Simulation summary

compound & space group & method & result \\
\hline
Hf$_{2}$TiPd$_{2}$Al$_{5}$ & P4/mbm & r2SCAN meta-GGA & Hf 5d partial density of states at the Fermi level per eV per Hf atom 0.75; Ti 3d partial density of states at the Fermi level per eV per Ti atom 1.06; Pd 4d partial density of states at the Fermi level per eV per Pd atom 0.20; Al 3p partial density of states at the Fermi level per eV per Al atom 0.20 \\
TiCrSi$_{2}$ & Pbam & r2SCAN meta-GGA & Ti 3d partial density of states at the Fermi level per eV per Ti atom 0.75; Cr 3d partial density of states at the Fermi level per eV per Cr atom 0.99; Si 3p partial density of states at the Fermi level per eV per Si atom 0.13 \\
Nb3CoAl3Ge2 & P-62m & r2SCAN meta-GGA & Nb 4d partial density of states at the Fermi level per eV per Nb atom 0.51; Co 3d partial density of states at the Fermi level per eV per Co atom 0.60; Al 3p partial density of states at the Fermi level per eV per Al atom 0.068; Ge 4s partial density of states at the Fermi level per eV per Ge atom 0.003; Ge 4p partial density of states at the Fermi level per eV per Ge atom 0.043 \\
ZnGa$_{4}$Sn & P6/mmm & r2SCAN meta-GGA & Zn 3d partial density of states at the Fermi level per eV per Zn atom 0.011; Ga 4s partial density of states at the Fermi level per eV per Ga atom 0.11; Ga 4p partial density of states at the Fermi level per eV per Ga atom 0.32; Sn 5s partial density of states at the Fermi level per eV per Sn atom 0.077; Sn 5p partial density of states at the Fermi level per eV per Sn atom 0.52 \\
FeNi$_{2}$PtN & P4/mmm & r2SCAN meta-GGA & Fe 3d partial density of states at the Fermi level per eV per Fe atom 0.48; Ni 3d partial density of states at the Fermi level per eV per Ni atom 0.69; Pt 5d partial density of states at the Fermi level per eV per Pt atom 0.33; N 2p partial density of states at the Fermi level per eV per N atom 0.19 \\
nickel arsenide sulfide & P2$_{1}$3 & r2SCAN meta-GGA & Ni 3d partial density of states at the Fermi level per eV per Ni atom 0.80; As 4s partial density of states at the Fermi level per eV per As atom 0.088; As 4p partial density of states at the Fermi level per eV per As atom 0.24; S 3p partial density of states at the Fermi level per eV per S atom 0.31 \\
Pd$_{2}$ZnSi$_{2}$ & C2/m & r2SCAN meta-GGA & Pd 4d partial density of states at the Fermi level per eV per Pd atom 0.18; Zn 3d partial density of states at the Fermi level per eV per Zn atom 0.005; Si 3p partial density of states at the Fermi level per eV per Si atom 0.28 \\
Sr$_{2}$ScZrAs$_{4}$ & P2/m & r²SCAN+rVV10 & Sr 4d partial density of states at the Fermi level per eV per Sr atom 0.16; Sc 3d partial density of states at the Fermi level per eV per Sc atom 0.15; Zr 4d partial density of states at the Fermi level per eV per Zr atom 0.16; As 4s partial density of states at the Fermi level per eV per As atom 0.005; As 4p partial density of states at the Fermi level per eV per As atom 0.46 \\
ZrNiPtZn & F$\bar{4}$3m & r2SCAN meta-GGA & Zr 4d partial density of states at the Fermi level per eV per Zr atom 0.54; Ni 3d partial density of states at the Fermi level per eV per Ni atom 0.44; Pt 5d partial density of states at the Fermi level per eV per Pt atom 0.22; Zn 3d partial density of states at the Fermi level per eV per Zn atom 0.007 \\
NiPt$_{5}$Zn$_{2}$ & Pbam & r2SCAN meta-GGA & Ni 3d partial density of states at the Fermi level per eV per Ni atom 1.00; Pt 5d partial density of states at the Fermi level per eV per Pt atom 0.63; Zn 3d partial density of states at the Fermi level per eV per Zn atom 0.022 \\
La2NiZn3Ge4 & P-4m2 & r2SCAN meta-GGA & La 5d partial density of states at the Fermi level per eV per La atom 0.35; La 4f partial density of states at the Fermi level per eV per La atom 0.10; Ni 3d partial density of states at the Fermi level per eV per Ni atom 0.58; Zn 3d partial density of states at the Fermi level per eV per Zn atom 0.014; Ge 4s partial density of states at the Fermi level per eV per Ge atom 0.042; Ge 4p partial density of states at the Fermi level per eV per Ge atom 0.32 \\
NiAs-type scandium monotelluride & - & r²SCAN+rVV10 & Sc 3d partial density of states at the Fermi level per eV per Sc atom 1.17; Te 5s partial density of states at the Fermi level per eV per Te atom 0.003; Te 5p partial density of states at the Fermi level per eV per Te atom 0.037 \\
BaMg$_{4}$Ag$_{2}$Au & R$\bar{3}$m & r2SCAN meta-GGA & Ba 5d partial density of states at the Fermi level per eV per Ba atom 1.26; Ag 4d partial density of states at the Fermi level per eV per Ag atom 0.027; Au 5d partial density of states at the Fermi level per eV per Au atom 0.043 \\
Rh$_{5}$IrPt$_{6}$ & Immm & r2SCAN meta-GGA & Rh 4d partial density of states at the Fermi level per eV per Rh atom 1.74; Ir 5d partial density of states at the Fermi level per eV per Ir atom 1.53; Pt 5d partial density of states at the Fermi level per eV per Pt atom 1.30 \\
La$_{2}$CuIrO$_{6}$ & P2$_{1}$/m & r²SCAN+U & La 5d partial density of states at the Fermi level per eV per La atom 0.023; La 4f partial density of states at the Fermi level per eV per La atom 0.008; Cu 3d partial density of states at the Fermi level per eV per Cu atom 0.013; Ir 5d partial density of states at the Fermi level per eV per Ir atom 0.85; O 2p partial density of states at the Fermi level per eV per O atom 0.085 \\
Hf$_{2}$MoFe$_{5}$B$_{2}$ & P4/mbm & r2SCAN meta-GGA & Hf 5d partial density of states at the Fermi level per eV per Hf atom 0.13; Mo 4d partial density of states at the Fermi level per eV per Mo atom 0.12; Fe 3d partial density of states at the Fermi level per eV per Fe atom 0.41; B 2p partial density of states at the Fermi level per eV per B atom 0.080 \\
Gd$_{4}$RuCd & F$\bar{4}$3m & r2SCAN meta-GGA & Gd 5d partial density of states at the Fermi level per eV per Gd atom 0.76; Gd 4f partial density of states at the Fermi level per eV per Gd atom 0.030; Ru 4d partial density of states at the Fermi level per eV per Ru atom 0.29; Cd 4d partial density of states at the Fermi level per eV per Cd atom 0.010 \\
Tl$_{3}$CdBr$_{6}$ & P2$_{1}$/c & r²SCAN+rVV10 & Tl 6s partial density of states at the Fermi level per eV per Tl atom 0.42; Tl 6p partial density of states at the Fermi level per eV per Tl atom 0.017; Cd 4d partial density of states at the Fermi level per eV per Cd atom 0.023; Br 4p partial density of states at the Fermi level per eV per Br atom 0.36 \\
Ti$_{4}$AsTe$_{5}$ & C2/m & r2SCAN meta-GGA & Ti 3d partial density of states at the Fermi level per eV per Ti atom 0.88; As 4s partial density of states at the Fermi level per eV per As atom 0.003; As 4p partial density of states at the Fermi level per eV per As atom 0.026; Te 5s partial density of states at the Fermi level per eV per Te atom 0.005; Te 5p partial density of states at the Fermi level per eV per Te atom 0.16 \\
SrRuIr2Ga4 & R-3m & r2SCAN meta-GGA & Sr 4d partial density of states at the Fermi level per eV per Sr atom 0.20; Ru 4d partial density of states at the Fermi level per eV per Ru atom 0.79; Ir 5d partial density of states at the Fermi level per eV per Ir atom 0.51; Ga 4s partial density of states at the Fermi level per eV per Ga atom 0.046; Ga 4p partial density of states at the Fermi level per eV per Ga atom 0.17 \\
LaAg$_{2}$Bi$_{2}$ & Cmcm & r²SCAN+rVV10 & La 5d partial density of states at the Fermi level per eV per La atom 0.30; La 4f partial density of states at the Fermi level per eV per La atom 0.072; Ag 4d partial density of states at the Fermi level per eV per Ag atom 0.029; Bi 6s partial density of states at the Fermi level per eV per Bi atom 0.023; Bi 6p partial density of states at the Fermi level per eV per Bi atom 0.27 \\
SrPt$_{5}$Ge$_{2}$ & Immm & r2SCAN meta-GGA & Sr 4d partial density of states at the Fermi level per eV per Sr atom 0.31; Pt 5d partial density of states at the Fermi level per eV per Pt atom 0.23; Ge 4s partial density of states at the Fermi level per eV per Ge atom 0.030; Ge 4p partial density of states at the Fermi level per eV per Ge atom 0.30 \\
TiV$_{2}$Ru & Immm & r2SCAN meta-GGA & Ti 3d partial density of states at the Fermi level per eV per Ti atom 0.43; V 3d partial density of states at the Fermi level per eV per V atom 0.61; Ru 4d partial density of states at the Fermi level per eV per Ru atom 0.14 \\
Mg$_{2}$Zr$_{3}$NiIr$_{2}$Al & Amm2 & r2SCAN meta-GGA & Zr 4d partial density of states at the Fermi level per eV per Zr atom 0.96; Ni 3d partial density of states at the Fermi level per eV per Ni atom 0.43; Ir 5d partial density of states at the Fermi level per eV per Ir atom 0.38; Al 3p partial density of states at the Fermi level per eV per Al atom 0.54 \\